DFT results

## Cd3SbAs [Cmme]
PET-MAD-S 1.6 (machine-learned potential) results
atomic volume: 27.9 Å3/atom

## PbSnO2 [P4/nmm]
rev-vdW-DF2 results
atomic volume: 19.3 Å3/atom

## KLaZrTiO6 [P2/m], at 4.5 GPa
HSE06 results
computed lowest direct bandgap: 4.003 eV

## Cd4HgSe5 [I-4m2], +2% biaxial strain in the (100) plane
PBEsol results
atomic volume: 29.0 Å3/atom

## ordered Zr0.25Ti0.75O2 [P-4m2]
PET-MAD-S 1.6 (machine-learned potential) results
atomic volume: 12.1 Å3/atom

## AuBi4 [Ccce]
PET-MAD-S 1.6 (machine-learned potential) results
atomic volume: 29.9 Å3/atom

## ordered SiAs0.5P0.5, 2D sheet, in-plane strain: -1%, biaxial
AM05 results
E_vac − E_VBM: 5.41 eV

## LaCuAl3 [I4mm], in the unit cell of LaAuAl3
LDA results
electronic density of states near the Fermi level (within about 0.2 eV): 0.309 states/eV per atom

## Ba2CoWS6 [Fm-3m], external pressure of 8 GPa
MACE-MPA-0 (machine-learned potential) results
atomic volume: 19.7 Å3/atom

## Si11C [Pm], (001) biaxial strain, ε_∥ = +1%, ε_⊥ = 0
PBE results
electronic density of states near the Fermi level (within about 0.4 eV): 0.064 states/eV per atom
energy difference ΔE with respect to the unstrained lattice: 2.564 meV atom⁻¹
direction-averaged in-plane stress σ_ip (positive for tension): 2.224 GPa

## Ti2NbCN2 [Imm2], in the unit cell of Ti2HfCN2
PBE results
electronic density of states near the Fermi level (within about 0.2 eV): 0.396 states/eV per atom

## KBiSn2O6 [Amm2]
PBEsol results
atomic volume: 13.7 Å3/atom